HISS run on Ca₄In₂O (001) surface (space group No. 141), d_slab = 20.5 Å finished: work function Φ = 3.3 eV
TASK run on MgAuIn (110) surface (space group No. 216), d_slab = 9.1 Å finished: work function Φ = 3.8 eV
GGA-PBEsol run on Zr₄CoPd (101) surface (space group No. 124), d_slab = 4.1 Å finished: work function Φ = 3.6 eV
HSE run on Ru₂Pt₃ (101̄1) surface (space group No. 166), d_slab = 7.0 Å finished: work function Φ = 5.2 eV
GGA-PBEsol run on β-niobium subcarbide (112̄0) surface, d_slab = 8.1 Å finished: work function Φ = 3.4 eV
LDA run on Sc₂W₂C₃ (001) surface (space group No. 12), d_slab = 10.3 Å finished: work function Φ = 4.6 eV
r²SCAN run on Ti5MnRh4 (space group P4/mmm), (101) surface, 5.8 Å film finished: work function Φ = 3.8 eV
r²SCAN run on InGaSTe, cobalt-on-gallium substitution in a sheet, substitution level 1/9 (remark: doubtful) finished: work function Φ = 5.5 eV
r²SCAN run on La2AgSn2 (space group P4/mbm), (100) surface, 11.4 Å film finished: work function Φ = 2.7 eV
LDA run on Ti2InN (space group P63/mmc), (10-10) surface, 10.6 Å film finished: work function Φ = 3.5 eV
LDA run on InAsS₃, neutral arsenic antisite on the sulfur site (next to 2 As and 1 In) in a sheet, periodic cell with 20 atoms (remark: doubtful) finished: work function Φ = 5.8 eV
r²SCAN run on YScCu, (110) film, ~12 Å thick, indexed on the ordered crystal's axes, outermost Cu replaced by Ag finished: work function Φ = 3.3 eV
GGA-PBEsol run on Au₆Ag₂Zn₃ (100) surface (space group No. 12), d_slab = 13.9 Å finished: work function Φ = 4.7 eV
r²SCAN run on Co₂Ni₂GeSi₃ (110) surface (space group No. 42), d_slab = 6.6 Å (remark: doubtful) finished: work function Φ = 4.8 eV
vdW-DF3-opt1 run on La₄Y₄Sc (100) surface (space group No. 139), d_slab = 10.6 Å finished: work function Φ = 3.1 eV
r²SCAN run on Zr₂VCo₃ (101̄0) surface (space group No. 194), d_slab = 4.3 Å (remark: doubtful) finished: work function Φ = 3.4 eV
r2SCAN+SOC run on MgLaIrGe₂ (100) surface (space group No. 119), d_slab = 12.5 Å finished: work function Φ = 3.6 eV
HSE06+D3(BJ) run on Hf3Se2 (space group I4/mmm), sheet, 3 layers (remark: doubtful) finished: work function Φ = 3.9 eV
HSE run on MnAl₆Si₂ (101̄0) surface (space group No. 189), d_slab = 5.9 Å (remark: doubtful) finished: work function Φ = 4.2 eV
r²SCAN run on IrZn₂Ge (0001) surface (space group No. 194), d_slab = 16.4 Å finished: work function Φ = 3.8 eV
r²SCAN run on CrB-type HfAl (110) surface (space group No. 63), d_slab = 9.3 Å finished: work function Φ = 3.1 eV
r2SCAN+D3(BJ)-ATM+SOC run on V₄GeSiN₂ (112̄0) surface (space group No. 187), d_slab = 7.3 Å finished: work function Φ = 4.2 eV
HSE run on Zr₂NbRh (110) surface (space group No. 123), d_slab = 11.6 Å finished: work function Φ = 4.0 eV
GGA-PBEsol run on Ru₂CoCu (112̄0) surface (space group No. 187), d_slab = 7.8 Å finished: work function Φ = 4.5 eV